We ran DFT (r2SCAN) on Pb7Ge4Si (P3m1) (remark: without LO-TO splitting) and found that its highest optical phonon frequency at Γ is 306 cm⁻¹. When TiTaMnNi (F-43m) (at the lattice parameters of TiTaMnIr) is calculated with DFT (PBEsol) (remark: without LO-TO splitting), the highest optical phonon frequency at Γ is 229 cm⁻¹.